Calculated properties

Crystal; Symmetry; System; Method; Atomic volume [Å3/atom]
Sr2HfTiO6; Fm-3m; +0.8% biaxial strain in the (111) plane; MACE-MPA-0 (machine-learned potential); 13.3